wurtzite GaN with B on 16.7% of the cation sites ((0001) film at 0% biaxial strain, one quasi-random Ga40B8N48 cell) was studied in r²SCAN (remark: not checked against measurements; functionals disagree widely), where its kt² equals 0.0 %. Within r2SCAN+rVV10, HfO2 with the monoclinic P21/c structure and 6.25% cationic substitution by Si (clamped to the polar phase's (001) plane at -3% biaxial strain, in its own lowest orientation, one quasi-random Hf30Si2O64 cell) (remark: not checked against measurements) is found to have a smallest of the three pseudocubic lattice parameters of 4.838 Å, a middle pseudocubic lattice parameter of 5.112 Å and a longest cell edge in the pseudocubic setting of 5.360 Å. HfI4 adsorbed on bare W(110) (coverage 0.88 per nm², intact) was studied in r2SCAN+rVV10 (remark: partly dissociated, with a bond stretched by over 18%), where its shortest Hf_ads–W_surf bond distance equals 2.75 Å, its shortest I_ads–W_surf bond distance equals 2.89 Å and its largest Δd(Hf-I) on adsorption equals 0.537 Å. The etch step *Re + *Br → ReBr(g) (the Re is an adatom, and takes Br from the terrace) on Re(0001) at a terrace loading of 1.0 Br/nm² (1.05 nm² cell) was studied in rev-vdW-DF2//r2SCAN+rVV10 (remark: not checked against measurements; the open-shell product is less sure), where its maximum energy climb along the path through desorption, from any state to a later one equals 7.18 eV. An O atom (bonded to 3 In; to 4 In without the defect; 1.78 Å from the defect) at an O vacancy (charge +2; the missing O was bonded to 4 In; nearest metals In at 2.1 Å, In at 2.2 Å, In at 2.9 Å, In at 3.0 Å and In at 3.9 Å) in amorphous In2O3 was studied in r²SCAN (remark: not checked against measurements; a learned potential made the glass; without the cell's charged background, about 0.2 eV higher per unit of positive charge; with the core hole its sign may differ), where its initial-state O 1s core-level shift (CLS) from the mean O binding energy in the defect-free film equals 0.27 eV and its O 1s BE shift (initial state only, same atom, defective minus pristine) equals 0.37 eV. Within ωB97X-D3(BJ), gaseous Te(NH2)2⁺ (doublet, cation of: diamidotellurium) is found to have a net Hirshfeld charge on the Te atom of 0.75 e, a min. Hirshfeld charge, single NH2 ligand of 0.08 e, a highest sum of Hirshfeld atomic charges within one amido ligand of 0.17 e, an unpaired spin population on tellurium from Hirshfeld analysis of 0.64, a minimum Hirshfeld spin population on a single amido ligand of 0.03 and a maximum integrated Hirshfeld spin density on one amido group of 0.33. Within HSE, free-standing 1T-ZrS2 monolayer with F at the S site (remark: depends on the cell's size; not checked against measurements) is found to have an E_form (neutral) relative to the isolated F2 molecule and α-S of -1.96 eV. a free-standing (011) film of 8 cation layers cut from polar orthorhombic (Pca21) HfO2 (polar axis c, at -3% biaxial strain, bare) was studied in r2SCAN+rVV10 (remark: not checked against measurements; it may have no barrier to the lower form; only metastable; the k-mesh can miss a band edge), where its ionisation energy of the positively polarised face equals 4.92 eV, its VBM depth below the vacuum level of the negative polar face equals 6.45 eV, its EA of the positively polarized surface equals 3.04 eV, its electron affinity E_vac − EC on the side with negative bound polarization charge equals 4.56 eV and its computed energy band gap (counting any surface states) equals 1.89 eV. Within HSE06 on r2SCAN geometries, an In atom (neighbours O at 2.09, 2.11, 2.12, 2.13 and 2.21 Å; nearest metal Zn at 2.98 Å; 3.13 Å from the defect) at interstitial H (charge 0; as H on metal; nearest metals Zn at 1.8 Å, Zn at 1.8 Å, Ga at 3.1 Å, In at 3.1 Å and Zn at 3.2 Å) in amorphous In-Ga-Zn-O (In:Ga:Zn = 1:1:4) (remark: a learned potential made the glass; the structure isn't a minimum in HSE06; this method's Ga and In couplings were 30 to 70% too small in two measured radicals; the isotropic part lacks core polarization; this form is never the stable one in HSE06) is found to have a ¹¹⁵In hyperfine tensor average (Axx + Ayy + Azz)/3 of -55.2 MHz, a smallest-magnitude principal value of the ¹¹⁵In hyperfine tensor of -53.8 MHz, a ¹¹⁵In hyperfine interaction along the principal axis of second-strongest coupling of -54.3 MHz and a largest-magnitude eigenvalue of the In-115 hyperfine matrix of -57.6 MHz. Within scalar-relativistic PBE0, an isolated pair of neutral Tc and Cs atoms (lowest electronic state found, relative to the separate atoms) (remark: not checked against measurements) is found to have an interaction potential at an internuclear distance of 0.35 Å of 8857.5 eV, an interaction potential at an internuclear distance of 0.4 Å of 6111.9 eV, an interaction potential at an internuclear distance of 0.45 Å of 4411.3 eV, an interaction potential at an internuclear distance of 0.5 Å of 3278.3 eV, an interaction potential at an internuclear distance of 0.6 Å of 1871.2 eV and an interaction potential at an internuclear distance of 0.7 Å of 1084.0 eV. Within r2SCAN-D4/SMD//B3LYP-D4, aqueous Al-O scission with H2O2 as the etching species (no O-O cleavage, AlF2(H2O)-OAl(OH)2(H2O) cluster for Al2O3) (3 further explicit waters, etchant at 1 mol/L, a path on which the metal first binds the new group) (remark: this method missed its lab check; includes the metal's uptake of water; the metal may hold too few waters; forms with a further bridge, which can be much lower, were left out) is found to have a Gibbs free energy of the reactant complex relative to the separated reactants at 25 °C of -25.0 kJ mol⁻¹, a ΔG‡(TS1) vs. separated reactants (Al–O formation, 25 °C) of -12.3 kJ mol⁻¹, a G(first intermediate) − G(separated reactants) at 25 °C (intermediate with the bond intact and a new non-water group on the metal) of -19.6 kJ mol⁻¹, a ΔG(TS2, 2 H transfers) vs. separated reactants at 25 °C of -11.3 kJ mol⁻¹, a ΔG(IM2) relative to isolated reactants (bond unbroken, new metal-bound group other than H₂O, T = 25 °C) of -8.6 kJ mol⁻¹ and a ΔG(separated reactants → Al-O cleavage TS3) at 25 °C of 24.7 kJ mol⁻¹. Sn_6 cluster supported on a MoS2 monolayer (lowest form found, unreacted with the surface) was studied in GGA-PBEsol (remark: the same calculation in r2SCAN+rVV10 missed its lab check), where its Eb = [n E_adatom/slab − E_cluster/slab − (n − 1) E_slab]/n equals 1.77 eV, its energy cost of splitting off one atom as an isolated adatom equals 2.52 eV, its fragmentation energy into adsorbed clusters of 4 and 2 atoms equals 2.91 eV and its fragmentation energy into adsorbed clusters of 3 and 3 atoms equals 2.97 eV. Within rev-vdW-DF2, an adlayer of atomic Cl on Al/Co-terminated CoAl(110) (0.91 nm² cell) is found to have a Φ(θ = 1.1 nm⁻²) of 4.96 eV, a Bader net charge per adsorbed species (mean) at 1.1/nm² of -0.66 e, a Φ(θ = 3.3 nm⁻²) of 4.90 eV, a Bader net charge per adsorbed species (mean) at 3.3/nm² of -0.65 e, a Φ(θ = 4.4 nm⁻²) of 4.84 eV and a Bader net charge per adsorbed species (mean) at 4.4/nm² of -0.65 e. The reaction Ru(PhEt)(Et-chd) → Ru(PhEt)* + Et-chd (Ru(PhEt)(Et-chd) = (1-ethyl-1,4-cyclohexadiene)(ethylbenzene)ruthenium) at a full inhibitor layer of butanal (bound by butanal → C4H8O*; 0.9 per nm²) on a-Si3N4 with 4.3 NH2/nm² and 4.3 NH/nm² (1.16 nm² cell) was studied in r2SCAN+rVV10 (remark: not checked against measurements; its edge-sharing tetrahedra may be unusually reactive; one patch of a glass that a learned potential made; the slab has a lower form), where its reaction energy between isolated reactants and isolated products equals 1.93 eV. An In substitutional on Be in wurtzite BeO (charge +1, no free-carrier scattering, 1e20 defects/cm³) was studied in r2SCAN + T-matrix and Boltzmann transport (remark: this method missed its lab check on dopants that give free carriers; the defect's scattering is probably a little low), where its in-plane (⊥ c) lattice thermal conductivity at 300 K equals 142 W/m·K and its κL ∥ c at 300 K equals 150 W/m·K. a Pca2_1 ZrO2 (001) slab in vacuum (6 cation layers) (polar axis c, 1×2 cell, with 3 × (OH⁻ added on the positive face and H⁺ added on the negative face) per 53 Å² cell) was studied in LDA on r2SCAN+rVV10 geometries (remark: not checked against measurements; includes the effect of the field from its faces' net charge; rough, as the bare film leaves this phase), where its formation energy per pair of surface charges from the clean film and H2O (negative when energetically favoured) equals -2.534 eV.